Computed values

Q: What does r2SCAN+rVV10 shifted to the HSE06 gap give for C12H14O6 (C2221)?
A: The direct absorption onset at α = 1 μm⁻¹ is 5.08 eV, the theoretical absorption edge offset above E_g is 0.02 eV, the direct absorption onset at α = 10 μm⁻¹ is 5.09 eV, the α_dir(589 nm) is 0.00 per μm and the ideal PCE at 0.5 μm absorber thickness (direct transitions only) is 0.0 %.

Q: What does r2SCAN+rVV10 shifted to the HSE06 gap give for RbLiInBr3 (#11)?
A: The direct absorption onset at α = 1 μm⁻¹ is 4.01 eV, the theoretical absorption edge offset above E_g is 0.27 eV, the direct absorption onset at α = 10 μm⁻¹ is 4.19 eV, the α_dir(589 nm) is 0.00 per μm and the ideal PCE at 0.5 μm absorber thickness (direct transitions only) is 0.1 %.

Task: estimate the r2SCAN shifted to the HSE06 gap result for strontium scandate (#63).
Answer: direct absorption onset at α = 1 μm⁻¹ 5.15 eV, theoretical absorption edge offset above E_g 0.69 eV, direct absorption onset at α = 10 μm⁻¹ 5.88 eV, α_dir(589 nm) 0.00 per μm and ideal PCE at 0.5 μm absorber thickness (direct transitions only) 0.0 %

Q: What does r2SCAN+U shifted to the HSE06 gap give for Na2LiCrCl6 (#146)?
A: The direct absorption onset at α = 1 μm⁻¹ is 4.18 eV, the theoretical absorption edge offset above E_g is 0.18 eV, the direct absorption onset at α = 10 μm⁻¹ is 4.38 eV, the α_dir(589 nm) is 0.00 per μm and the ideal PCE at 0.5 μm absorber thickness (direct transitions only) is 0.0 %.

Q: What does r2SCAN+rVV10 shifted to the HSE06 gap give for Na2TeCl6 (#148)?
A: The direct absorption onset at α = 1 μm⁻¹ is 3.86 eV, the theoretical absorption edge offset above E_g is 0.01 eV, the direct absorption onset at α = 10 μm⁻¹ is 3.93 eV, the α_dir(589 nm) is 0.00 per μm and the ideal PCE at 0.5 μm absorber thickness (direct transitions only) is 0.1 %.

Q: What does r2SCAN shifted to the HSE06 gap give for LiBaCoH6 (#149)?
A: The direct absorption onset at α = 1 μm⁻¹ is 3.78 eV, the theoretical absorption edge offset above E_g is 0.45 eV, the direct absorption onset at α = 10 μm⁻¹ is 4.62 eV, the α_dir(589 nm) is 0.00 per μm and the ideal PCE at 0.5 μm absorber thickness (direct transitions only) is 0.3 %.

Task: estimate the r2SCAN+rVV10 shifted to the HSE06 gap result for YInCl4 (#15).
Answer: direct absorption onset at α = 1 μm⁻¹ 4.22 eV, theoretical absorption edge offset above E_g 0.10 eV, direct absorption onset at α = 10 μm⁻¹ 4.39 eV, α_dir(589 nm) 0.00 per μm and ideal PCE at 0.5 μm absorber thickness (direct transitions only) 0.0 %

Task: estimate the r2SCAN shifted to the HSE06 gap result for SrYbF5 (#15).
Answer: direct absorption onset at α = 1 μm⁻¹ 6.61 eV, theoretical absorption edge offset above E_g 0.03 eV, direct absorption onset at α = 10 μm⁻¹ 13.61 eV, α_dir(589 nm) 0.00 per μm and ideal PCE at 0.5 μm absorber thickness (direct transitions only) 0.0 %

Q: What does r2SCAN shifted to the HSE06 gap give for BiAl2S4 (#126)?
A: The direct absorption onset at α = 1 μm⁻¹ is 3.50 eV, the theoretical absorption edge offset above E_g is 0.12 eV, the direct absorption onset at α = 10 μm⁻¹ is 3.60 eV, the α_dir(589 nm) is 0.00 per μm and the ideal PCE at 0.5 μm absorber thickness (direct transitions only) is 1.2 %.

Task: estimate the r2SCAN+U+rVV10 shifted to the HSE06 gap result for Ag2CdMnBr6 (#146).
Answer: direct absorption onset at α = 1 μm⁻¹ 3.49 eV, theoretical absorption edge offset above E_g 0.70 eV, direct absorption onset at α = 10 μm⁻¹ 4.06 eV, α_dir(589 nm) 0.00 per μm and ideal PCE at 0.5 μm absorber thickness (direct transitions only) 1.7 %

Task: estimate the r2SCAN shifted to the HSE06 gap result for scheelite scandium orthovanadate.
Answer: direct absorption onset at α = 1 μm⁻¹ 4.01 eV, theoretical absorption edge offset above E_g 0.04 eV, direct absorption onset at α = 10 μm⁻¹ 4.43 eV, α_dir(589 nm) 0.00 per μm and ideal PCE at 0.5 μm absorber thickness (direct transitions only) 0.0 %

Task: estimate the r2SCAN+rVV10 shifted to the HSE06 gap result for C12H18N6O (C2/c).
Answer: direct absorption onset at α = 1 μm⁻¹ 4.00 eV, theoretical absorption edge offset above E_g 0.05 eV, direct absorption onset at α = 10 μm⁻¹ 4.11 eV, α_dir(589 nm) 0.00 per μm and ideal PCE at 0.5 μm absorber thickness (direct transitions only) 0.0 %

Q: What does r2SCAN+U shifted to the HSE06 gap give for iron(III) phosphate (#61)?
A: The direct absorption onset at α = 1 μm⁻¹ is 4.31 eV, the theoretical absorption edge offset above E_g is 0.04 eV, the direct absorption onset at α = 10 μm⁻¹ is 4.40 eV, the α_dir(589 nm) is 0.00 per μm and the ideal PCE at 0.5 μm absorber thickness (direct transitions only) is 0.0 %.

Task: estimate the r2SCAN shifted to the HSE06 gap + spin-orbit coupling result for RbNa2BiF6 (R3).
Answer: direct absorption onset at α = 1 μm⁻¹ 5.78 eV, theoretical absorption edge offset above E_g 0.04 eV, direct absorption onset at α = 10 μm⁻¹ 5.78 eV, α_dir(589 nm) 0.00 per μm and ideal PCE at 0.5 μm absorber thickness (direct transitions only) 0.0 %

Q: What does r2SCAN+rVV10 shifted to the HSE06 gap give for K3Mg2CdCl9 (P-3m1)?
A: The direct absorption onset at α = 1 μm⁻¹ is 5.36 eV, the theoretical absorption edge offset above E_g is 0.49 eV, the direct absorption onset at α = 10 μm⁻¹ is 6.49 eV, the α_dir(589 nm) is 0.00 per μm and the ideal PCE at 0.5 μm absorber thickness (direct transitions only) is 0.0 %.

Q: What does r2SCAN shifted to the HSE06 gap give for K2AgH3 (Cmce)?
A: The direct absorption onset at α = 1 μm⁻¹ is 3.96 eV, the theoretical absorption edge offset above E_g is 0.18 eV, the direct absorption onset at α = 10 μm⁻¹ is 4.22 eV, the α_dir(589 nm) is 0.00 per μm and the ideal PCE at 0.5 μm absorber thickness (direct transitions only) is 0.0 %.

Task: estimate the r2SCAN+rVV10 shifted to the HSE06 gap result for Cs2SiTeS2 (#12).
Answer: direct absorption onset at α = 1 μm⁻¹ 3.51 eV, theoretical absorption edge offset above E_g 0.26 eV, direct absorption onset at α = 10 μm⁻¹ 4.05 eV, α_dir(589 nm) 0.00 per μm and ideal PCE at 0.5 μm absorber thickness (direct transitions only) 1.1 %

Q: What does r2SCAN+rVV10 shifted to the HSE06 gap give for Ba3CaSe4 (Cmmm)?
A: The direct absorption onset at α = 1 μm⁻¹ is 2.97 eV, the theoretical absorption edge offset above E_g is 0.24 eV, the direct absorption onset at α = 10 μm⁻¹ is 3.39 eV, the α_dir(589 nm) is 0.00 per μm and the ideal PCE at 0.5 μm absorber thickness (direct transitions only) is 5.0 %.

Q: What does r2SCAN shifted to the HSE06 gap give for Ho6NpO12 (R-3) (remark: 4f levels left out)?
A: The direct absorption onset at α = 1 μm⁻¹ is 4.29 eV, the theoretical absorption edge offset above E_g is 0.46 eV, the direct absorption onset at α = 10 μm⁻¹ is 4.75 eV, the α_dir(589 nm) is 0.00 per μm and the ideal PCE at 0.5 μm absorber thickness (direct transitions only) is 0.0 %.

Q: What does r2SCAN shifted to the HSE06 gap give for Na2ZnS2 (#14)?
A: The direct absorption onset at α = 1 μm⁻¹ is 3.52 eV, the theoretical absorption edge offset above E_g is 0.05 eV, the direct absorption onset at α = 10 μm⁻¹ is 4.33 eV, the α_dir(589 nm) is 0.00 per μm and the ideal PCE at 0.5 μm absorber thickness (direct transitions only) is 1.2 %.

Task: estimate the r2SCAN+rVV10 shifted to the HSE06 gap result for Rb3SmY2S6 (#12) (remark: 4f levels left out).
Answer: direct absorption onset at α = 1 μm⁻¹ 3.84 eV, theoretical absorption edge offset above E_g 0.62 eV, direct absorption onset at α = 10 μm⁻¹ 3.91 eV, α_dir(589 nm) 0.00 per μm and ideal PCE at 0.5 μm absorber thickness (direct transitions only) 0.2 %

Task: estimate the r2SCAN shifted to the HSE06 gap + spin-orbit coupling result for NaBiCd2Cl8 (#10).
Answer: direct absorption onset at α = 1 μm⁻¹ 3.48 eV, theoretical absorption edge offset above E_g 0.16 eV, direct absorption onset at α = 10 μm⁻¹ 3.50 eV, α_dir(589 nm) 0.00 per μm and ideal PCE at 0.5 μm absorber thickness (direct transitions only) 1.3 %

Task: estimate the r2SCAN+rVV10 shifted to the HSE06 gap result for C12H6MnN2O4 (C2/c).
Answer: direct absorption onset at α = 1 μm⁻¹ 2.79 eV, theoretical absorption edge offset above E_g 0.09 eV, direct absorption onset at α = 10 μm⁻¹ 2.83 eV, α_dir(589 nm) 0.00 per μm and ideal PCE at 0.5 μm absorber thickness (direct transitions only) 6.2 %

Q: What does r2SCAN+rVV10 shifted to the HSE06 gap give for C6H12O6 (#2)?
A: The direct absorption onset at α = 1 μm⁻¹ is 7.35 eV, the theoretical absorption edge offset above E_g is 0.28 eV, the direct absorption onset at α = 10 μm⁻¹ is 8.49 eV, the α_dir(589 nm) is 0.00 per μm and the ideal PCE at 0.5 μm absorber thickness (direct transitions only) is 0.0 %.